{"compound": "TaNb3As2N2", "space_group": "Pmm2", "method": "SevenNet-l3i5 (machine-learned potential)", "remark": "doubtful: it relaxed to a cell whose proportions differ from the given one's by over 8%", "cell volume per atom [Å^3/atom]": 14.3}